Computed values

CuPdV<sub>2</sub> [P4/mmm] | DFT-LDA | heat of formation: -0.07 eV per atom
LiO<sub>4</sub>Tc [Cmcm] | HSE06 hybrid DFT | calculated minimum direct band gap: 4.801 eV | median optical transition energy E<sub>med</sub>: 8.508 eV
CoGaRuTa [F-43m], -1% biaxial strain in the (111) plane | PET-OMat-S (machine-learned potential) | energy difference ΔE with respect to the unstrained lattice: 3.245 meV atom⁻¹ | mean biaxial stress (tension positive): -3.762 GPa
IrRh<sub>8</sub>RuV<sub>2</sub> [C2/m], +2.4% shear strain between [100] and [010] | r²SCAN+SOC | calculated band gap: 0.00 eV
RuSe2 [Pa-3] | r²SCAN+D3(BJ) | bulk modulus K: 156 GPa
UGa2 [P6/mmm] | r2SCAN meta-GGA (remark: doubtful: the cell's symmetry or starting geometry may have kept it from a lower structure) | net magnetic moment μ: 0.94 μB/atom [experiment: saturation moment per atom 0.903 μB (AlB2 type, single crystal, 4.2 K)]
VTe [Cmcm] | HSE06 hybrid DFT | calculated band gap: 0.32 eV
Sn3Pb3STe5 [Cm], -0.8% biaxial strain in the (001) plane | HSE06 hybrid DFT | longest center-to-vertex distance in the Sn coordination polyhedron: 3.660 Å | strain perpendicular to the (001) plane: 0.455 %